First-principles data

Q: What does r2SCAN+D3(BJ) give for a nanosheet of ordered Hf₀.₆Zr₀.₂Ti₀.₂Se₂ (space group Cm) (2L)?
A: The cleavage energy is 0.37 J/m^2.

Task: estimate the PET-OMat-S (machine-learned potential) result for substitutional Rh on the Ir site in Ir₂CoGa₄ (space group R3̄m) (substituted fraction x = 1/8).
Answer: substitution energy E_sub -0.30 eV

Q: What does r2SCAN+SOC give for the (101̄1) surface of Mg₂Sc₂Ag₃ (space group R3̄m) (8.1 Å thick film)?
A: The E_surf is 1.14 J/m^2.

Q: What does HSE12s give for substitutional Hg on the Au site in Pd₃Au₂In₂ (space group R3̄m) (substituted fraction x = 1/8)?
A: The DOS near EF (about ±0.4 eV) is 0.274 states/eV per atom.

Q: What does DFT (PBEsol) give for a neutral Ti vacancy in TiIr₂In (space group P4/mmm) (32-atom host supercell)?
A: The DOS near EF (about ±0.4 eV) is 0.385 states/eV per atom.

Q: What does hybrid DFT (HSE06) give for NiPt₂Ag₅ (space group Cmmm)?
A: The DOS near EF (about ±0.4 eV) is 0.247 states/eV per atom, the spin polarization P close to the Fermi level is -5.99 %, the isotropic shear modulus μ (Hill approximation) is 32.95 GPa, the aggregate Young's modulus Y (VRH) is 90.99 GPa, the largest single-site spin moment (m_max) is 1.006 μ_B and the Voigt-Reuss-Hill Poisson ratio ν_VRH is 0.381.

Q: What does DFT (PBEsol) give for Cr substituting for Ru in RuAl6 (space group Cmcm) (1 in 4) (remark: doubtful)?
A: The substitution energy E_sub is 1.42 eV.

Q: What does N12 give for Rb₂TcF₆ (space group P3̄m1) (remark: doubtful: the average over energy may be far from the value at the Fermi level itself, and can even change the other way)?
A: The DOS near EF (about ±0.4 eV) is 0.931 states/eV per atom.